## OH-terminated amorphous HfO2 (6.7 OH nm⁻²), surface Hf atom (bonded to 6 O, and to Cl of the adsorbate; 1.4 Å below the adsorbate-free surface's top heavy atom) beside intact adsorbed NbCl5, coverage 0.84 per nm²
r²SCAN on r²SCAN+rVV10 geometries results
remark: one small patch, and a learned potential made the glass; a bond of the surface opens
ground-state partial charge on Hf from Bader analysis: 2.65 e
Bader charge on Hf in the core-hole state, including the charge of the hole: 2.78 e